Crystal; Symmetry; Case; Method; Remark; Result
sapphire (Al2O3); -; pair made of a substitutional Cl impurity at the O site and a substitutional Cl impurity at the O site, charge 0, atom: O with 3 Al at 1.78 to 1.91 Å, 2.2 Å from the defect; HSE06 ΔSCF on r2SCAN geometries; such values missed their lab check; core-level O 1s binding-energy shift (relative to the perfect crystal) -0.92 eV
amorphous In-Ga-Zn-O (In:Ga:Zn = 4:1:1); -; hydroxyl's O at interstitial H (charge +1); r2SCAN ΔSCF; "a learned potential made the glass; without the cell's charged background, about 0.2 eV higher per unit of positive charge; some sites aren't minima in HSE06; some sites include a lasting rearrangement of the glass"; "core-level O 1s binding-energy shift (relative to its element's mean in the defect-free film, mean over 16 sites) 1.52 eV; core-level O 1s binding-energy shift (relative to its element's mean in the defect-free film, lowest of 16 sites) 0.90 eV; core-level O 1s binding-energy shift (relative to its element's mean in the defect-free film, highest of 16 sites) 2.37 eV; core-level O 1s binding-energy shift (relative to its element's mean in the defect-free film, mean over the 3 sites where it's bonded to 2 In) 1.14 eV; core-level O 1s binding-energy shift (relative to its element's mean in the defect-free film, mean over the 5 sites where it's bonded to 2 In and 1 Zn) 1.54 eV; core-level O 1s binding-energy shift (relative to its element's mean in the defect-free film, mean over the 5 sites where it's bonded to 3 In) 1.71 eV"
dried amorphous SiO2, with strained, exposed Si and 1.4 free OH per nm²; -; "O atom (bonded to C and Hf, and to Si of the surface; O-C 1.43 Å, O-Hf 2.09 Å, O-surface Si 1.85 Å) of intact adsorbed Hf(OMe)4, coverage 0.69 per nm²"; r2SCAN ΔSCF on r2SCAN+rVV10 geometries; "not checked against measurements; one small patch, and a learned potential made the glass; the surface is metastable, as it has a lower form; at best metastable, as a reacted form is lower"; "core-level O 1s binding-energy shift (relative to O bonded to C and Hf in gaseous Hf(OMe)4) 1.98 eV; initial-state part of the O 1s shift (relative to O bonded to C and Hf in gaseous Hf(OMe)4) 2.57 eV; final-state (screening) part of the O 1s shift (relative to O bonded to C and Hf in gaseous Hf(OMe)4) -0.59 eV"
amorphous SiO2 on rutile SnO2(101); -; "O atom (bonded to 2 Si at 1.62 to 1.63 Å with an angle of 152°; 5.0 Å into the amorphous SiO2 from the interface) in a stack"; PBEsol ΔSCF on HSE06 geometries; "atoms' shifts narrowly missed their lab check; one small model of the interface; includes this model's interface dipole"; "core-level O 1s binding-energy shift (relative to the mean line inside the rutile SnO2) 1.29 eV; initial-state part of the O 1s shift (relative to the mean line inside the rutile SnO2) -0.45 eV; final-state (screening) part of the O 1s shift (relative to the mean line inside the rutile SnO2) 1.74 eV"
amorphous Al2O3/amorphous In3GaZn2O8 heterostructure; -; "O atom (bonded to 3 Al at 1.77 to 1.97 Å; 2.8 Å from the defect's centre; 2.6 Å into the amorphous Al2O3 from the interface) at an O vacancy (charge 0; 4.2 Å into the amorphous Al2O3 from the interface) in a stack"; HSE06 ΔSCF; "atoms' shifts narrowly missed their lab check; one small model of the interface; includes this model's interface dipole"; core-level O 1s binding-energy shift (relative to the mean line inside the amorphous In3GaZn2O8 without the defect) 0.96 eV
amorphous In-Ga-Zn oxide (In:Ga:Zn = 1:1:2); -; "O atom (neighbours Ga at 1.88 Å (which has 4 O), Zn at 1.99 Å (5 O), Zn at 2.18 Å (4 O), In at 2.23 Å (6 O); 2.59 Å from the defect) at interstitial H (charge -1; as H on metal; nearest metals Zn at 1.7 Å, In at 2.1 Å, Zn at 2.3 Å, Ga at 2.6 Å and In at 3.2 Å)"; HSE06 ΔSCF on r2SCAN geometries; "not checked against measurements; a learned potential made the glass; usually not the lowest form at this charge; without the cell's charged background, about 0.2 eV higher per unit of positive charge"; core-level O 1s binding-energy shift (relative to its element's mean in the defect-free film) 0.02 eV
pristine Cu(111); -; O atom (bonded to C, and to Cu of the surface) of intact adsorbed CF3COOH, at a coverage of 1.14/nm²; RPBE ΔSCF on r2SCAN+rVV10 geometries; not checked against measurements; core-level O 1s binding-energy shift (relative to O bonded to C in gaseous CF3COOH, after adding the adsorbate-free surface's work function) -2.51 eV
amorphous HfO2 on amorphous Al2O3; -; "O atom (bonded to 3 Al at 1.78 to 2.01 Å and 1 Hf at 2.66 Å; 2.4 Å from the defect's centre; 1.5 Å into the amorphous Al2O3 from the interface) at an O vacancy (charge 0; 0.3 Å into the amorphous Al2O3 from the interface) in a stack"; PBEsol ΔSCF on HSE06 geometries; "atoms' shifts narrowly missed their lab check; one small model of the interface"; "core-level O 1s binding-energy shift (relative to the same atom without the defect) 0.09 eV; initial-state part of the O 1s shift (relative to the same atom without the defect) 0.44 eV; final-state (screening) part of the O 1s shift (relative to the same atom without the defect) -0.35 eV"
amorphous In-Ga-Zn oxide (In:Ga:Zn = 1:3:6); -; "O atom (neighbours Ga at 1.83 Å (which has 4 O), Zn at 1.85 Å (3 O), Zn at 1.94 Å (3 O); 2.5 Å from the defect) at an O vacancy holding one H (charge +1; as H on metal; the missing O was bonded to 2 Ga and 1 Zn; nearest metals Ga at 1.8 Å, Zn at 2.3 Å, Ga at 2.3 Å, Zn at 3.1 Å and Ga at 3.1 Å)"; r2SCAN ΔSCF; "not checked against measurements; a learned potential made the glass; without the cell's charged background, about 0.2 eV higher per unit of positive charge"; core-level O 1s binding-energy shift (relative to its element's mean in the defect-free film) 0.32 eV
amorphous In-Ga-Zn-O (In:Ga:Zn = 1:3:2); -; "O atom (neighbours Ga at 1.87 Å (which has 3 O), Ga at 2.00 Å (5 O), Ga at 2.01 Å (5 O), In at 2.42 Å (6 O); 2.38 Å from the defect) at an O vacancy holding one H (charge +1; as H on metal; the missing O was bonded to 3 Ga; nearest metals Ga at 1.7 Å, Ga at 2.0 Å, Ga at 2.2 Å, Ga at 3.5 Å and Ga at 3.5 Å)"; r2SCAN ΔSCF; "not checked against measurements; a learned potential made the glass; without the cell's charged background, about 0.2 eV higher per unit of positive charge"; core-level O 1s binding-energy shift (relative to its element's mean in the defect-free film) 1.13 eV
amorphous SiO2/amorphous InGaZnO4 heterostructure; -; "O atom (bonded to 1 Si at 1.58 Å and 1 In at 1.98 Å with an angle of 141°; 2.1 Å into the amorphous SiO2 from the interface) in a stack"; HSE06 ΔSCF; "atoms' shifts narrowly missed their lab check; one small model of the interface; includes this model's interface dipole"; core-level O 1s binding-energy shift (relative to the mean line inside the amorphous InGaZnO4) -0.26 eV
amorphous InGaZnO4 generated with a cooling rate of 270 K/ps; -; "O atom (of a hydroxyl; neighbours Ga at 2.01 Å (which has 4 O), Zn at 2.09 Å (5 O), In at 2.23 Å (5 O); H at 0.975 Å; 0.98 Å from the defect) at an O vacancy holding two H (charge +2; as one H on metal and a hydroxyl; the missing O was bonded to 2 In, 1 Ga and 1 Zn; nearest metals Ga at 1.7 Å, Zn at 2.2 Å, In at 2.3 Å, In at 2.3 Å and In at 3.7 Å)"; r2SCAN ΔSCF; "a learned potential made the glass; without the cell's charged background, about 0.2 eV higher per unit of positive charge"; core-level O 1s binding-energy shift (relative to its element's mean in the defect-free film) 1.69 eV
amorphous In-Ga-Zn oxide (In:Ga:Zn = 2:1:1); -; O atom (neighbours Ga at 1.87 Å (which has 5 O), In at 2.06 Å (6 O), In at 2.10 Å (5 O)), defect-free, quenched sample 3; r2SCAN ΔSCF; "not checked against measurements; a learned potential made the glass"; core-level O 1s binding-energy shift (relative to its element's mean in the defect-free film) -0.09 eV
HfO2 on Si(001) with a nitrided SiO2 interfacial layer; -; "O atom (bonded to 2 Si at 1.66 Å with an angle of 138°; 1.7 Å from the defect's centre; 0.1 Å into the Si from the Si/SiO2 interface at the channel's lower face) at a Si dangling bond (backed by two Si and one O) (charge 0; spin moment 1 μB; 0.4 Å into the Si from the Si/SiO2 interface at the channel's lower face) in a stack"; HSE06 ΔSCF; "atoms' shifts narrowly missed their lab check; one small model of the interface; the mean of any spin-split line; includes this model's interface dipole"; core-level O 1s binding-energy shift (relative to the mean line inside the amorphous SiO2 on the channel's upper face without the defect) -0.97 eV
monoclinic HfO2(010) between W(110) electrodes with 5.6 more O per nm²; -; "O atom (bonded to 4 Hf at 2.12 to 2.25 Å; 4.4 Å into the monoclinic HfO2(010) from the electrode's outer plane) in a stack"; LAK ΔSCF on r2SCAN geometries; "atoms' shifts narrowly missed their lab check; one small model of the interface; the shift's zero is unsure by a few tenths of an eV"; core-level O 1s binding-energy shift (relative to the mean line 3 to 5.5 Å from the metal in the monoclinic HfO2(010)) 0.35 eV
4H-SiC; P63mc; O on C's site next to P on Si's site, 4H polytype, charge +1, on the Si site with 4 C at 1.88 to 1.89 Å and the C site with 4 Si at 1.88 to 1.90 Å, atom: O with 3 Si at 1.78 to 1.82 Å, part of the defect; PBEsol ΔSCF on r2SCAN geometries; such values missed their lab check; core-level O 1s binding-energy shift (relative to O on C's site at charge +2) -1.16 eV
amorphous In-Ga-Zn-O (In:Ga:Zn = 2:1:3); -; "O atom (neighbours Zn at 2.00 Å (which has 4 O), In at 2.13 Å (5 O), Zn at 2.14 Å (4 O), Zn at 2.14 Å (5 O); 2.81 Å from the defect) at an O vacancy holding one H (charge +1; as H on metal; the missing O was bonded to 2 In and 1 Zn; nearest metals Zn at 1.8 Å, In at 2.0 Å, In at 2.3 Å, In at 3.3 Å and Zn at 3.5 Å)"; r2SCAN ΔSCF; "not checked against measurements; a learned potential made the glass; without the cell's charged background, about 0.2 eV higher per unit of positive charge"; core-level O 1s binding-energy shift (relative to its element's mean in the defect-free film) -0.24 eV
orthorhombic Hf0.5Zr0.5O2(100) on amorphous SiO2; -; "O atom (bonded to 2 Si at 1.61 to 1.62 Å with an angle of 144°; 5.9 Å into the amorphous SiO2 from the interface) in a stack"; HSE06 ΔSCF; "atoms' shifts narrowly missed their lab check; one small model of the interface; the alloy is an ordered stand-in; includes this model's interface dipole"; core-level O 1s binding-energy shift (relative to the mean line inside the orthorhombic Hf0.5Zr0.5O2) 2.02 eV
pristine Ru(0001); -; O atom (bonded to Ru) of intact adsorbed RuO4, at a coverage of 0.99/nm²; PBEsol ΔSCF on r2SCAN+rVV10 geometries; "not checked against measurements; partly dissociated, with a bond stretched by over 18%; at best metastable, as a reacted form is lower"; core-level O 1s binding-energy shift (relative to O bonded to Ru in gaseous RuO4, after adding the adsorbate-free surface's work function) -4.77 eV
amorphous HfO2/amorphous SiO2 heterostructure; -; "O atom (bonded to 1 Si at 1.62 Å and 2 Hf at 2.13 to 2.32 Å; 2.4 Å from the defect's centre; 1.0 Å into the amorphous HfO2 from the interface) at an O vacancy (charge 0; 2.7 Å into the amorphous HfO2 from the interface) in a stack"; HSE06 ΔSCF; "atoms' shifts narrowly missed their lab check; one small model of the interface"; core-level O 1s binding-energy shift (relative to the mean line inside the amorphous HfO2 without the defect) 0.78 eV
bare RuAl(110); -; O atom (bonded to H and O) of intact adsorbed H2O2, coverage 1.00 per nm²; r2SCAN ΔSCF on r2SCAN+rVV10 geometries; "not checked against measurements; at best metastable, as a reacted form is lower"; "core-level O 1s binding-energy shift (relative to O bonded to H and O in gaseous H2O2, after adding the adsorbate-free surface's work function) -4.45 eV; initial-state part of the O 1s shift (relative to O bonded to H and O in gaseous H2O2, after adding the adsorbate-free surface's work function) 0.52 eV; final-state (screening) part of the O 1s shift (relative to O bonded to H and O in gaseous H2O2, after adding the adsorbate-free surface's work function) -4.97 eV"
monolayer MoS2 capped with amorphous SiO2; -; "O atom (bonded to 1 S at 1.57 Å and 1 Si at 1.69 Å with an angle of 148°; 0.0 Å from the defect's centre; 0.3 Å into the amorphous SiO2 from the interface) at an O dangling bond (backed by one Si) (charge +1; 0.3 Å into the amorphous SiO2 from the interface) in a stack"; HSE06 ΔSCF on HSE06+D3(BJ) geometries; "atoms' shifts narrowly missed their lab check; one small model of the interface; atoms move off their sites"; core-level O 1s binding-energy shift (relative to the mean line inside the amorphous SiO2 without the defect) 0.76 eV
amorphous In-Ga-Zn-O (In:Ga:Zn = 2:2:1); -; O atom (neighbours Ga at 1.84 Å (which has 4 O), In at 2.11 Å (5 O), In at 2.16 Å (5 O)), defect-free, melt-quenched sample 4; HSE06 ΔSCF on r2SCAN geometries; "not checked against measurements; a learned potential made the glass"; core-level O 1s binding-energy shift (relative to its element's mean in the defect-free film) -0.12 eV
Si(001) with an overlayer of HfO2; -; "O atom (bonded to 3 Hf at 2.02 to 2.18 Å; 3.6 Å from the defect's centre; 3.0 Å into the amorphous HfO2 from the interface) at an O vacancy (charge 0; 0.9 Å into the amorphous HfO2 from the interface) in a stack"; HSE06 ΔSCF; "atoms' shifts narrowly missed their lab check; one small model of the interface"; core-level O 1s binding-energy shift (relative to the same atom without the defect) 0.06 eV